Calculated properties

According to r2SCAN with independent particles and r2SCAN's gap, where absorption reaches 1 per μm, hexagonal Na3Sb in P63/mmc has a photon energy at which the absorption coefficient reaches 1 μm⁻¹ of 1.07 eV.

At the r2SCAN+D4 with independent particles and r2SCAN+D4's gap, where absorption reaches 1 per μm level, WMoSe4 in Pmma (remark: by direct transitions alone, 0.45 eV above the indirect gap) shows a photon energy at which the absorption coefficient reaches 1 μm⁻¹ of 1.49 eV.

According to r2SCAN+rVV10 with independent particles and HSE06's gap, where absorption reaches 1 per μm, SrBr2F in I4/mmm (remark: by direct transitions alone, 2.32 eV above the indirect gap) has a photon energy at which the absorption coefficient reaches 1 μm⁻¹ of 5.32 eV.

According to an independent-particle absorption spectrum (r2SCAN+D4, shifted to HSE06's gap), NbSBr in R3m (remark: by direct transitions alone, 0.46 eV above the indirect gap) has a photon energy at which the absorption coefficient reaches 1 μm⁻¹ of 1.48 eV.

According to r2SCAN with independent particles and HSE06's gap, where absorption reaches 1 per μm, ZrOSe in P213 (remark: by direct transitions alone, 0.67 eV above the indirect gap) has a photon energy at which the absorption coefficient reaches 1 μm⁻¹ of 3.62 eV.

At the r2SCAN+rVV10 with independent particles and HSE06's gap, where absorption reaches 1 per μm level, ScOCl in Pmmn shows a photon energy at which the absorption coefficient reaches 1 μm⁻¹ of 6.08 eV.

At the r2SCAN+rVV10 with independent particles and r2SCAN+rVV10's gap, where absorption reaches 1 per μm level, LuYTe3 in R-3 (remark: by direct transitions alone, 0.26 eV above the indirect gap) shows a photon energy at which the absorption coefficient reaches 1 μm⁻¹ of 1.68 eV.

At the r2SCAN with independent particles and G0W0's gap, where absorption reaches 1 per μm level, LiTaMoO6 in P21/c (gap: G0W0, wavelength: 285, thickness: 500) shows a photon energy at which the absorption coefficient reaches 1 μm⁻¹ of 3.73 eV.

According to r2SCAN with independent particles and HSE06's gap, where absorption reaches 1 per μm, defect chalcopyrite CdAl2Se4 has a photon energy at which the absorption coefficient reaches 1 μm⁻¹ of 3.12 eV.

According to an independent-particle absorption spectrum (r2SCAN, shifted to HSE06's gap), SbIF2 in Cm (remark: by direct transitions alone, 0.25 eV above the indirect gap) has a photon energy at which the absorption coefficient reaches 1 μm⁻¹ of 3.72 eV.

At the an independent-particle absorption spectrum (r2SCAN+D4, shifted to HSE06's gap) level, NbSBr3 in P63/m (remark: by direct transitions alone, 0.15 eV above the indirect gap) shows a photon energy at which the absorption coefficient reaches 1 μm⁻¹ of 1.93 eV.

At the an independent-particle absorption spectrum (r2SCAN+rVV10, shifted to HSE06's gap) level, LuSBr in Pmmn shows a photon energy at which the absorption coefficient reaches 1 μm⁻¹ of 4.49 eV, an electronic contribution to the relative permittivity at the independent-particle level of 4.58, a νd of 19.9, a spread in the absorption edge across light polarizations of 0.09 eV and a theoretical absorption onset relative to the band gap of 0.70 eV.

According to r2SCAN with independent particles and HSE06's gap, where absorption reaches 1 per μm, BaS2 in I4/mcm (gap: HSE06, wavelength: 589, thickness: 500) (remark: by direct transitions alone, 0.51 eV above the indirect gap) has a photon energy at which the absorption coefficient reaches 1 μm⁻¹ of 2.89 eV.

According to r2SCAN with independent particles and HSE06's gap, where absorption reaches 1 per μm, RbSbS2 in C2/c (gap: HSE06, wavelength: 589, thickness: 500) (remark: by direct transitions alone, 0.18 eV above the indirect gap) has a photon energy at which the absorption coefficient reaches 1 μm⁻¹ of 2.68 eV.

According to r2SCAN+rVV10 with independent particles and HSE06's gap, where absorption reaches 1 per μm, MgGe2As2S2 in P-3m1 (gap: HSE06, wavelength: 589, thickness: 500) (remark: by direct transitions alone, 0.18 eV above the indirect gap) has a photon energy at which the absorption coefficient reaches 1 μm⁻¹ of 1.87 eV.

According to r2SCAN with independent particles and HSE06's gap, where absorption reaches 1 per μm, Na2Ni3S4 in Fmmm (gap: HSE06, wavelength: 589, thickness: 500) (remark: by direct transitions alone, 0.50 eV above the indirect gap) has a photon energy at which the absorption coefficient reaches 1 μm⁻¹ of 2.20 eV.

According to r2SCAN with independent particles and rev-vdW-DF2's gap, where absorption reaches 1 per μm, YInSe2 in R-3m (remark: by direct transitions alone, 0.95 eV above the indirect gap) has a photon energy at which the absorption coefficient reaches 1 μm⁻¹ of 1.62 eV.

According to r2SCAN with independent particles and HSE06's gap, where absorption reaches 1 per μm, K4SeS in I41/amd has a photon energy at which the absorption coefficient reaches 1 μm⁻¹ of 3.30 eV.

According to r2SCAN+rVV10 with independent particles and HSE06's gap, where absorption reaches 1 per μm, CsSn2Br5 in I4/mcm (remark: by direct transitions alone, 0.21 eV above the indirect gap) has a photon energy at which the absorption coefficient reaches 1 μm⁻¹ of 3.30 eV.

According to r2SCAN+rVV10 with independent particles and G0W0's gap, where absorption reaches 1 per μm, Tc4O11F6 in P-1 (gap: G0W0, wavelength: 589, thickness: 500) (remark: by direct transitions alone, 0.04 eV above the indirect gap) has a photon energy at which the absorption coefficient reaches 1 μm⁻¹ of 3.74 eV.

At the r2SCAN with independent particles and HSE06's gap, where absorption reaches 1 per μm level, Ag2TiO3 in C2/m (remark: by direct transitions alone, 0.20 eV above the indirect gap) shows a photon energy at which the absorption coefficient reaches 1 μm⁻¹ of 2.60 eV.

At the an independent-particle absorption spectrum (r2SCAN, shifted to HSE06's gap) level, K3As in P63/mmc (remark: by direct transitions alone, 0.13 eV above the indirect gap) shows a photon energy at which the absorption coefficient reaches 1 μm⁻¹ of 0.83 eV.

According to PBEsol with independent particles and HSE06's gap, where absorption reaches 1 per μm, Cs2VOF5 in I4mm (gap: HSE06, wavelength: 589, thickness: 500) has a photon energy at which the absorption coefficient reaches 1 μm⁻¹ of 5.84 eV.

According to an independent-particle absorption spectrum (r2SCAN, shifted to HSE06's gap), KPaO3 in Pm-3m (remark: by direct transitions alone, 0.80 eV above the indirect gap) has a photon energy at which the absorption coefficient reaches 1 μm⁻¹ of 5.82 eV.